First-principles data

Crystal; Space group; Theory; Formation energy [eV per atom]
titanium tantalum carbide TiTaC2; R-3m; DFT-r2SCAN; -0.9